First-principles data

Calculations on monoclinic Br4F2Rb2W [#12] with r2SCAN+U+rVV10 yield an average tungsten spin moment with its induced spin polarisation included of 2 μ_B.
With r2SCAN+U, we obtain for orthorhombic F6MoTlZn [#74] a number of electrons in occupied 4d states per Mo atom of 3.8, a molybdenum 4d band centre (filled states only, valence band top at zero) of -2.30 eV, a number of electrons in occupied 2p states per F atom of 5.7 and a fluorine 2p band centre (filled states only, valence band top at zero) of -4.27 eV.